Simulation summary

compound & case & functional & remark & result \\
\hline
gaseous RuEt & name: ethylruthenium & B2GP-PLYP-D3(BJ)//ωB97X-D3(BJ) & not checked against measurements & VDE (anion) 0.55 eV \\
gaseous AlCl3(PMe3) & name: trichloro(trimethylphosphine)aluminium & B2GP-PLYP-D3(BJ)//ωB97X-D3(BJ) & not checked against measurements; the ion is at best metastable & anion VDE (anion is a weakly bound complex of fragments) 2.82 eV \\
gaseous ClF5 & name: chlorine pentafluoride & ωB97M-V//ωB97X-D3(BJ) & not checked against measurements; spin-contaminated & VDE (anion) 6.19 eV \\
gaseous Mo(NH2) & name: amidomolybdenum & CCSD(T)//ωB97X-D3(BJ) & not checked against measurements & VDE (anion) 0.69 eV \\
gaseous GaMe3(NH3) & name: amminetrimethylgallium & ωB97M-V//ωB97X-D3(BJ) & not checked against measurements; the ion is at best metastable & anion VDE (anion is a weakly bound complex of fragments) 0.77 eV \\
gaseous CuF(NH2) & name: amidofluorocopper & B2GP-PLYP-D3(BJ)//ωB97X-D3(BJ) & not checked against measurements; the double hybrid and the other functionals disagree; an electronic state is unsure & VDE (anion) 3.68 eV \\
gaseous Ni(NMe2) & name: (dimethylamido)nickel & B2GP-PLYP-D3(BJ)//ωB97X-D3(BJ) & not checked against measurements; a ground state's spin is unsure; spin-contaminated; an electronic state is unsure & VDE (anion) 1.13 eV \\
gaseous BMe2(AsH3) & name: (arsine)dimethylboron & CCSD(T)//ωB97X-D3(BJ) & not checked against measurements & vertical detachment energy of the isomerized anion 3.23 eV \\
gaseous HfF2(NH3) & name: amminedifluorohafnium & PBE0-D3(BJ)//ωB97X-D3(BJ) & not checked against measurements & anion VDE (anion is a weakly bound complex of fragments) 1.39 eV \\
gaseous FeF(CO)3 & name: tricarbonylfluoroiron & ωB97M-V//ωB97X-D3(BJ) & not checked against measurements; spin-contaminated & VDE (anion) 2.76 eV \\
gaseous Ta(NtBu)H & name: (tert-butylimido)hydridotantalum & r2SCAN-D4//ωB97X-D3(BJ) & not checked against measurements; lacks the spin-orbit correction & VDE (anion) 1.04 eV \\
gaseous 1,3-C4F6 & name: hexafluoro-1,3-butadiene & r2SCAN-D4//ωB97X-D3(BJ) & not checked against measurements & VDE (anion) 1.83 eV \\
gaseous InMe3(NMe3) & name: trimethyl(trimethylamine)indium & ωB97M-V//ωB97X-D3(BJ) & not checked against measurements; the ion is at best metastable & anion VDE (anion is a weakly bound complex of fragments) 1.07 eV \\
gaseous MnI(CO) & name: carbonyliodomanganese & CCSD(T)//ωB97X-D3(BJ) & not checked against measurements; spin-contaminated; probably a little low, as the bonds to iodine come out too short & VDE (anion) 1.60 eV \\
gaseous RhCl(PF3) & name: chloro(trifluorophosphine)rhodium & r2SCAN-D4//ωB97X-D3(BJ) & not checked against measurements & VDE (anion) 3.27 eV \\
gaseous n-Si4H10 & name: tetrasilane & CCSD(T)//ωB97X-D3(BJ) & not checked against measurements & VDE (anion) 0.98 eV \\